Crystal, Symmetry, Functional, Absorption of a small sphere in water (400 to 700 nm) [μm²/μm³], Absorption of a small sphere in water (700 to 1350 nm) [μm²/μm³]
HfZr3C2Sb2, P3m1, r2SCAN, 17, 5.6
Ti6Ni16Si7 G-phase, -, r2SCAN, 14, 4.7
YCuBi2, P4/nmm, r²SCAN+rVV10, 12, 5.3
Y4Rh3Ga16, P4/mmm, r2SCAN, 11, 3.2
Sr2AuGa3Sn4, P-4m2, r2SCAN, 12, 4.3
YPt5Si2, Immm, r2SCAN, 16, 4.9
TiPtCuZn, F-43m, r2SCAN, 16, 4.5
Ti3NbB4, Amm2, r2SCAN, 12, 5.2
Ca2Mg3Ni2, C2/m, r2SCAN, 21, 5.5
Y6MgRh2, Immm, r2SCAN, 19, 5.6
Ag5Zn2Sn, I4/mmm, r2SCAN, 16, 2.0
CaAl3, P63/mmc, r2SCAN, 12, 3.5